| formula | symmetry | system | functional | result | experiment |
|---|---|---|---|---|---|
| α-TeO<sub>2</sub>(101) slab | P4<sub>1</sub>2<sub>1</sub>2 | - | r2SCAN+rVV10 | γ<sub>surf</sub> 0.5 J/m² | - |
| triclinic Sr<sub>5</sub>GdYAl(BNO<sub>2</sub>)(BO<sub>3</sub>)<sub>5</sub> | P1 | - | HSE06 hybrid DFT | calculated E<sub>g</sub> 5.2 eV | - |
| orthorhombic Rb<sub>3</sub>VSe<sub>4</sub>(111) slab | Pnma | - | r2SCAN+rVV10 | γ<sub>surf</sub> 0.3 J/m² | - |
| trigonal BiTeI | P3m1 | - | r2SCAN+D4 | E<sub>exf</sub> 12.4 meV/Å^2 | - |
| tetragonal ordered AcTe<sub>0.5</sub>Se<sub>0.5</sub> | I4<sub>1</sub>/amd | - | r2SCAN+rVV10 | compression modulus 64 GPa | - |
| Ta2FeOsAl2 | P4/mmm | (102) surface | r2SCAN meta-GGA | work function φ 4.3 eV | - |
| rhombohedral ordered Sr<sub>0.5</sub>Ca<sub>0.5</sub>O | R-3m | - | HSE06 hybrid DFT | calculated smallest direct gap 5.19 eV; calculated band gap in the presence of spin-orbit coupling 4.92 eV | - |
| orthorhombic KNaSr<sub>8</sub>Sn<sub>2</sub>Se<sub>6</sub>S<sub>2</sub> | Pmmn | - | r2SCAN meta-GGA | formation enthalpy -1.9 eV atom⁻¹ | - |
| NbFeSb half-Heusler | - | elements: Fe and Nb | r2SCAN meta-GGA | minimum Fe/Nb site-exchange energy 4.01 eV | - |
| orthorhombic Ti<sub>3</sub>Al<sub>2</sub>Si<sub>4</sub>(001) slab | Amm2 | - | RPBE | ΔE_H (RPBE) 0.24 eV | - |
| CaF2-type CoSi<sub>2</sub> | - | - | GGA-PBEsol | shear modulus 75 GPa; E-modulus 201 GPa | Young's modulus 160 GPa |
| monoclinic PdTi<sub>5</sub>Si<sub>12</sub>O<sub>36</sub>(10-1) slab | C2 | - | r2SCAN meta-GGA | γ<sub>surf</sub> 0.8 J/m² | - |
| cubic Mg<sub>6</sub>GeO<sub>8</sub>(211) slab | Fm-3m | - | r2SCAN meta-GGA | γ<sub>surf</sub> 2.2 J/m² | - |
| orthorhombic BaCuScSe<sub>3</sub> | Cmcm | - | r2SCAN meta-GGA | theoretical density 5.53 g cm⁻³; E<sub>compound</sub> − E<sub>competing</sub> phases -56 meV/atom; cohesive energy per atom 4.66 eV atom⁻¹ | - |
| orthorhombic HfGe(210) slab | Pnma | - | the study of adsorption in HSE06 (starting from r2SCAN's structures) | HSE06-calculated hydrogen adsorption energy ΔE_H -0.25 eV; HSE06-calculated nitrogen adsorption energy ΔE_N -0.71 eV; E<sub>ads</sub>(H) − E<sub>ads</sub>(N) (HSE06) 0.46 eV | - |
| triclinic Y<sub>5</sub>TaWO<sub>12</sub> | P-1 | - | G0W0 with spin-orbit coupling | calculated E<sub>g</sub> 2.8 eV | - |
| Ti3TaO2 | Cmcm | - | r2SCAN meta-GGA | atomic volume 12 Å3/atom | - |
| tetragonal Mg<sub>4</sub>In<sub>4</sub>SiTe<sub>12</sub> | I-4 | - | r2SCAN+rVV10 | atomic volume 34 Å3/atom | - |
| cubic MgNbOsIr(110) slab | F-43m | - | r2SCAN meta-GGA | work function φ 4.4 eV | - |
| hexagonal Ni<sub>2</sub>Si<sub>3</sub> | P6<sub>3</sub>/mmc | neutral missing nickel atom (VNi), Ni-rich | r2SCAN meta-GGA | E<sub>form</sub> 2.2 eV | - |
| rhombohedral Ba<sub>10</sub>Ni<sub>5</sub>Ta<sub>4</sub>O<sub>30</sub>(0001) slab | R-3m | no spin | r2SCAN+U | γ<sub>surf</sub> 0.7 J/m² | - |
| triclinic FrLiAl<sub>4</sub>Sb<sub>2</sub>Te<sub>4</sub> | P1 | - | r2SCAN+D4 | shear modulus 20 GPa; E-modulus 51 GPa | - |
| monoclinic Yb<sub>2</sub>ScTaO<sub>6</sub> | P2<sub>1</sub>/c | - | r2SCAN meta-GGA | high-frequency dielectric constant ε<sub>∞</sub> (r2SCAN) 10.61 | - |
| BaSrCu4O4 | I-4m2 | - | HSEsol | formation enthalpy -1.5 eV atom⁻¹ | - |